Calculated properties

With HSE06, we obtain for La on Hf's site next to interstitial H in monoclinic HfO2 (space group P21/c) (net spin 1 μB at charge +1 and 0 μB at charge 0, in a metastable form at charge 0) (remark: the host also self-traps holes; such energies were too low in their lab check) a Franck-Condon photoionization energy for hole release from charge +1 of 2.12 eV.